## Ga2O3 in the amorphous state, Ga atom (with a share of the trapped electrons; neighbours O at 1.94, 1.97, 2.01 and 2.04 Å; nearest metal Ga at 2.52 Å; 1.43 Å from the defect) at an O vacancy (charge 0; the missing O was bonded to 3 Ga; nearest metals Ga at 1.4 Å, Ga at 1.7 Å, Ga at 2.3 Å, Ga at 3.3 Å and Ga at 3.4 Å)
HSE06 on r²SCAN geometries results
remark: such values missed their lab check; a learned potential made the glass; includes a lasting rearrangement of the glass
⁷¹Ga QCC (C_Q): -18.0 MHz
ηQ: 0.84

## second transition state in the aqueous cleavage of the Si-O bond of SiH3-OH by water, 3 further explicit waters, in pure water, associative path; at this point: Si-O breaks and 2 H transfers
B3LYP-D4/C-PCM results
Si–O distance to the leaving group: 1.862 Å
imaginary frequency magnitude: 240 cm⁻¹

## monoclinic hafnium(IV) oxide in No. 14, nitrogen-on-oxygen substitution next to a copper interstitial defect (N(O)–Cu(i)), charge +1, spin 1/2, on the O site with 3 Hf at a mean 2.08 Å, about C1 symmetry, nucleus: Hf with 6 O at 2.03 to 2.31 Å and 1 N at 2.09 Å, 3.19 Å from the atom with the most spin
HSE06 results
remark: hardly checked against measurements for such a metal; the isotropic part lacks core polarization
¹⁷⁷Hf isotropic hyperfine parameter a_iso: -5.23 MHz
dipolar ¹⁷⁷Hf hyperfine coupling constant T (A∥ = a_iso + 2T): 0.32 MHz

## 4H-carborundum, magnesium-on-silicon substitution next to a scandium-on-silicon substitution (MgSi–ScSi), 4H polytype, charge -1, spin 1, on the hexagonal site of Si and the quasi-cubic site of Si, about C1 symmetry, nucleus: Sc with 4 C at 2.10 to 2.18 Å, part of the defect, 2.1 Å from the atom with the most spin
HSE06 results
remark: transition-metal guests' couplings missed their lab check; the ground state is unsure
isotropic ⁴⁵Sc hyperfine coupling constant A_iso: 22.4 MHz
axial anisotropic part b of the scandium-45 hyperfine tensor (A∥ = a + 2b): 14.0 MHz

## diamond (carbon), beryllium at a substitutional site (BeC), charge 0, spin 1, about Cs symmetry, nucleus: C with 3 C at 1.50 to 1.51 Å and 1 Be at 1.74 Å, with the most spin, mean of 2 alike
HSE06 results
A(¹³C) principal value (smallest in magnitude): 15.7 MHz
principal ¹³C hyperfine coupling constant of intermediate magnitude: 17.0 MHz
A(¹³C) principal value (largest in magnitude): 83.0 MHz
core spin-polarisation contribution to the ¹³C Fermi contact term: -25.5 MHz

## amorphous Ga-Zn-O with Ga:Zn = 2:1, O atom (neighbours Ga at 1.93 Å (which has 5 O), Zn at 1.97 Å (4 O), Ga at 1.98 Å (4 O), Zn at 2.08 Å (4 O); 2.44 Å from the defect) at interstitial H (charge -1; as H on metal; nearest metals Zn at 1.7 Å, Ga at 1.7 Å, Ga at 2.8 Å, Ga at 3.0 Å and Ga at 3.4 Å)
HSE06 ΔSCF on r²SCAN geometries results
remark: not checked against measurements; a learned potential made the glass; usually not the lowest form at this charge; without the cell's charged background, about 0.2 eV higher per unit of positive charge
XPS chemical shift ΔEb of the O 1s level relative to its mean in the defect-free film: -0.15 eV

## amorphous Ga-Zn-O with Ga:Zn = 1:5, O atom (neighbours Zn at 1.90 Å (which has 4 O), Zn at 1.94 Å (4 O), Zn at 1.95 Å (4 O), Zn at 1.99 Å (4 O)), defect-free, quenched sample 7, 1 eV broadening, energy scale calibrated to ZnO's measured peak
r²SCAN with half a core hole results
remark: not checked against measurements; a learned potential made the glass
σ_peak (O K-edge absorption, 1st of 4 peaks): 0.75 Mb
maximum cross-section σ_max of O K-edge absorption peak 2 of 4: 1.08 Mb
O K-edge absorption cross section at the 3rd of 4 peaks: 0.53 Mb
O K-edge XAS intensity at the top of peak 4 of 4 (as a cross section): 0.53 Mb

## clean InP(110), etch step *PH2 + *PH → *P + PH3(g) (PH3 forming from PH2 and a neighbouring PH; once the site has reacted with 3 HBr), 1.47 nm² cell
rev-vdW-DF2//r²SCAN+rVV10 results
remark: not checked against measurements; a higher saddle may lie on the way; the initial surface may have a lower form; the reference surface relaxed to a lower form; the saddle covers only a later part of the step
Ea: 0.83 eV

## amorphous 1:4:1 indium-gallium-zinc oxide, Ga atom (neighbours O at 1.85, 1.88 and 1.89 Å; H at 1.60 Å; nearest metal In at 3.04 Å; 1.6 Å from the defect) at an O vacancy holding one H (charge 0; as H on metal; the missing O was bonded to 2 Ga and 1 Zn; nearest metals Ga at 1.8 Å, Ga at 1.9 Å, Zn at 2.1 Å, Zn at 3.5 Å and In at 3.7 Å)
r²SCAN results
remark: a learned potential made the glass; it may ionize in a larger cell; this form is never the stable one in HSE06
atomic s spin population ρs in the PAW sphere: 0.063 electrons
p-electron spin moment of the atom within its PAW sphere: 0.048 electrons
d-orbital spin population in the atom's PAW sphere: 0.001 electrons

## C_O + H near the interface of amorphous HfO2 on amorphous InGaZn4O7, 3.7 Å into the amorphous InGaZn4O7 from interface 1
HISS results
remark: one site in one model; shallow levels aren't counted; the passivant doesn't stay bonded at the defect; includes a wider rearrangement of the stack
equilibrium charge state over the entire bandgap of amorphous InGaZn4O7: 5 e

## polar o-ZrO2 co-doped with cation-site V (3.12%) and anion-site N (1.56%), stress-free, one quasi-random Zr31VO63N cell, uniform polarization reversal through the tetragonal structure
PBEsol results
remark: the same calculation in r2SCAN+rVV10 missed its lab check; real films switch at far lower fields
forward intrinsic coercive field (maximum-slope estimate from the switching path): 9.3 MV/cm
backward-switching intrinsic Ec, from the steepest gradient of the energy–polarization path: 11.1 MV/cm

## breakdown of HCOOH* into HCO* and OH* on an Ru(10-15) surface carrying a preadsorbed O layer of 8.9 atoms per nm², 1.35 nm² cell
harmonic transition-state theory on RPBE//rev-vdW-DF2 results
remark: the barrier may be too high, as the path starts above the reactants' lowest state; the layer rearranges into a higher form than its reference, and a lower one may exist; the search may have missed a lower arrangement of the layer
log10 kf(200 °C) in s⁻¹: -3.9
log10 kf(300 °C) in s⁻¹: -1.0
log10 kf(400 °C) in s⁻¹: 1.1